First-principles data

ML SnTe (structure type: SnS), at +2% strain along the zigzag axis with the other axis held, uniform polarization reversal at fixed lattice by r²SCAN+rVV10 (remark: not checked against measurements) -> ferroelectric switching barrier 5.07 meV per 4-atom cell